Calculated properties

| Crystal | Space group | System | Functional | Remark | Result |
|---|---|---|---|---|---|
| bare Mo(110) | - | reaction [C2H5O]* + HfCl4 → Cl* + [C2H5O]HfCl3 at a full inhibitor layer of ethanol (bound by EtOH → C2H5O* + ½ H2; 5.9 per nm²), 1.54 nm² cell | r2SCAN+rVV10 | - | Hf–O distance of the forming or breaking bond in the activated complex 1.89 Å; Hf–Cl distance of the forming or breaking bond in the activated complex 3.03 Å; Cl–Mo distance of the forming or breaking bond in the activated complex 2.79 Å |
| BaZrO3 perovskite | - | epitaxial (111) film, -2% in-plane biaxial strain, P-1 symmetry, axes a_pc ≤ b_pc ≤ c_pc | DFT-PBEsol | the same calculation in r2SCAN+rVV10 missed its lab check; r2SCAN+rVV10 missed a lab check of how strain shifts anatase's soft mode | frequency of the a-polarised soft phonon 112 cm^-1; polar soft-mode frequency ω_SM along b 112 cm^-1; wavenumber of the soft transverse optical phonon polarised along c 124 cm^-1; a-axis soft-mode contribution normalized to the a-axis ionic dielectric constant 0.32; soft-mode fraction of the ionic dielectric constant along b 0.16; soft-mode dielectric strength normalised to the sum over all polar phonons (E ∥ c) 0.31 |
| amorphous InGaZnO4 (cooled at 3 K/ps) | - | O atom (bonded to 1 Ga and 2 Zn at 1.88 to 2.02 Å), defect-free, quenched sample 7 | HSE06 on r2SCAN geometries | such values missed their lab check; a learned potential made the glass | oxygen-17 quadrupolar coupling C_Q -4.46 MHz |
| B1 MgO | - | point defect F_{i}, in the lowest-energy configuration along its migration path | DFT-PBEsol | not checked against measurements | lowest principal value of the defect elastic dipole, q = +1, Fermi energy at the valence-band maximum (expansion positive) 11.0 eV; intermediate principal value of the force dipole tensor (elastic dipole, positive for dilation of the crystal) in the +1 charge state, E_F at the valence band top 13.9 eV; elastic dipole tensor, max. principal value (q = +1, E_F at VBM, > 0 for expansion) 20.7 eV |
| Ir(111)-(2×2)-O (θ = 1/4, fcc sites) | - | surface Ir atom (bonded to O and 9 Ir, and to Hf of the adsorbate; 1.3 Å below the adsorbate-free surface's top heavy atom) beside intact adsorbed Hf(NMe2)4, 0.98 nm⁻² coverage | r2SCAN+rVV10 | - | length of the Ir–O bond 2.12 Å; minimum Ir–Ir bond length 2.61 Å; maximum Ir–Ir bond length 2.85 Å; Ir–Hf bond length to the adsorbate 2.79 Å |
| unimolecular decomposition of HfH2Cl2(g) to HfH2Cl(g) and Cl(g) | - | - | CCSD(T)//ωB97X-D3(BJ) | not checked against measurements | bond dissociation energy (BDE) at 0 K 5.51 eV |
| the gas-phase ion-pair formation e⁻ + HfCl4(OH2) → HfCl3(OH2)⁺ + Cl⁻ + e⁻ | - | - | PBE0-D3(BJ)//ωB97X-D3(BJ) | not checked against measurements | thermodynamic threshold energy at 0 K 7.64 eV |
| diamond cubic Si | Fd-3m | interstitial Re, charge -1, spin 1, about Td symmetry, nucleus: Si with 4 Si at 2.31 to 2.35 Å, 4.76 Å from the atom with the most spin, mean of 4 alike | PBEsol on HSE06 geometries | sensitive to the k-mesh | local spin population from Voronoi analysis 0.017 electrons |
| Rh(acac) adsorbed on Rh(211) | - | acac: acetylacetonate | r2SCAN+rVV10//rev-vdW-DF2 | the same calculation in rev-vdW-DF2 missed its lab check; the slab's lower magnetic state isn't used | energy of formation from Rh(s), CH4(g), H2O(g) and H2(g) 4.30 eV |
| the gas-phase dissociative electron attachment e⁻ + MoClBr2 → MoBr2 + Cl⁻ | - | - | ωB97M-V//ωB97X-D3(BJ) | not checked against measurements | thermodynamic threshold energy at 0 K 0.30 eV |
| O-precovered Ru(0001) (0.25 ML, hcp sites, 2×2) | - | Br atom (bonded to Hf, and to Ru of the surface) of intact adsorbed HfBr4, 0.99 nm⁻² coverage | r2SCAN ΔSCF on r2SCAN+rVV10 geometries | not checked against measurements; partly dissociated, with a bond stretched by over 18%; a bond of the surface opens | Br 3d5/2 CLS vs. Hf-bonded Br in gas-phase HfBr4 (WF of the adsorbate-free surface added) -1.97 eV; Br 3d5/2 BE shift, initial-state part (adsorbate-free surface WF added, reference: Br bonded to Hf in gas-phase HfBr4) 0.45 eV; Br 3d5/2 BE shift due to final-state effects, referenced to Br bound to Hf in HfBr4 vapor (WF of the adsorbate-free surface added to the BE) -2.42 eV |
| SiH2(NMe2)2 adsorbed on fluorinated monoclinic HfO2(-111), with 18.3 F per nm² | - | associative (non-dissociative) adsorption at 0.76 nm⁻² | ωB97M-V//r2SCAN+rVV10 | not checked against measurements; the surface is metastable, as it has a lower form; a bond of the surface opens | E_ads (negative for stable adsorption) -1.47 eV |
| two-atom system of uncharged F and Nb in free space | - | lowest-lying state found, unrestricted orbitals | scalar-relativistic r2SCAN | - | S² expectation value at an internuclear distance of 0.5 Å 0.00; S² expectation value at an internuclear distance of 0.6 Å 0.00; S² expectation value at an internuclear distance of 0.7 Å 2.00; S² expectation value at an internuclear distance of 0.8 Å 2.00; S² expectation value at an internuclear distance of 0.9 Å 2.00; S² expectation value at an internuclear distance of 1 Å 2.00 |
| gas-phase PH(OH) fragmentation yielding PH and OH | - | - | r2SCAN-D4//ωB97X-D3(BJ) | not checked against measurements | bond dissociation energy (BDE) at 0 K 3.72 eV |
| dissociative electron attachment to gas-phase Ir(SiH3)(CO)2 forming SiH3⁻ and Ir(CO)2 | - | - | B2GP-PLYP-D3(BJ)//ωB97X-D3(BJ) | not checked against measurements; includes a large, rough spin-orbit shift | thermodynamic threshold energy at 0 K 1.78 eV |
| amorphous SiO2 with 4.1 OH/nm² | - | reaction O-H* + MoCl5 → O-MoCl4* + HCl at a full inhibitor layer of 1,3-diisopropylimidazol-2-ylidene (bound by IiPr + H* → C9H17N2*; 0.7 per nm²), 1.45 nm² of surface per supercell | rev-vdW-DF2//r2SCAN+rVV10 | not checked against measurements; an unconfirmed saddle; one patch of a glass that a learned potential made; the slab has a lower form | E_TS relative to the separated reactants -0.18 eV; energy barrier with respect to the adsorbed state 1.77 eV; ΔE_TS, inhibited minus uninhibited surface, each at its best site 0.13 eV |
| SiHBr3* dissociation to SiBr3* + H* over the hexagonal MoSi2(10-11) surface with Si termination | - | - | harmonic transition-state theory on optB88-vdW//rev-vdW-DF2 | the same calculation in rev-vdW-DF2 missed its lab check on barriers; the surface itself rearranges; DFT didn't follow the whole path | log10 of the reverse rate coefficient in s⁻¹ per surface site at 300 °C, for unit coverages of the reacting species 3.7 |
| amorphous Ga-Zn oxide (Ga:Zn = 1:1) | - | O atom (bonded to 4 Zn; 3.93 Å from the defect) at an O vacancy holding two H (charge +2; as one H on metal and a hydroxyl; the missing O was bonded to 2 Ga and 1 Zn; nearest metals Ga at 1.7 Å, Ga at 2.1 Å, Zn at 2.2 Å, Zn at 3.3 Å and Zn at 3.5 Å) | DFT (r2SCAN) | such values missed their lab check; a learned potential made the glass | oxygen-17 quadrupolar coupling C_Q 1.79 MHz; electric field gradient asymmetry parameter 0.84 |
| Al(CH3CH(CH2)CH3)2I(ads) on Al3Ti(110) (Al termination) | - | - | rev-vdW-DF2 | this method missed its lab check on binding energies; some starts fell apart, so it may be short-lived | adsorption free energy in the harmonic approximation at 200 °C and 10 Pa 0.01 eV; adsorption free energy in the harmonic approximation at 300 °C and 10 Pa 0.31 eV; adsorption free energy in the harmonic approximation at 400 °C and 10 Pa 0.61 eV |
| beta-Si3N4 | - | O_{i}-O_{i} associate, charge 0, C1 symmetry, local vibrational mode: the 2nd highest of 2 found about its light atoms, in a phonon gap | DFT (r2SCAN) | its lab check passed, but had no case like this; further local modes may be missing; may lie within the host's longitudinal optical band | wave number within the harmonic approximation 774 cm^-1; harmonic frequency ω with nitrogen-15 substituted for the defect's nitrogen-14 atom 766 cm^-1 |
| Al3Nb | I4/mmm | Co on Nb's site, D022 structure | RPBE + defect scattering theory | not checked against measurements; only the initial slope, as a whole at.% may add far less | orientationally averaged specific residual resistivity (dilute limit) 134 μΩ cm per at.% |
| beta-Ga2O3 | - | point defect V_{Ga}, charge -3, on the Ga site with 4 O at 1.84 to 1.87 Å, atom: O with 3 Ga at 1.89 to 1.94 Å, 2.0 Å from the defect | PBEsol ΔSCF on r2SCAN geometries | such values missed their lab check | O 1s binding energy shift with respect to the corresponding site in the pristine bulk -2.07 eV; O 1s core-level binding energy shift relative to the average over O sites in the perfect crystal -1.96 eV |
| amorphous indium-zinc oxide (1:3 In:Zn) | - | O atom (bonded to 2 In and 2 Zn at 1.94 to 2.15 Å), undefected host, quenched structure no. 4 | DFT (r2SCAN) | such values missed their lab check; a learned potential made the glass; the sign means little, as η is near 1 | oxygen-17 quadrupolar coupling C_Q -2.03 MHz; electric field gradient asymmetry parameter 0.96 |
| an isolated pair of neutral N atoms | - | lowest electronic state found, relative to the separate atoms | scalar-relativistic MP2 | not checked against measurements | interatomic potential at 0.25 Å 760.8 eV; interatomic potential at 0.35 Å 374.4 eV; interatomic potential at 0.4 Å 274.4 eV; interatomic potential at 0.45 Å 197.3 eV; interatomic potential at 0.5 Å 138.7 eV; interatomic potential at 0.6 Å 63.53 eV |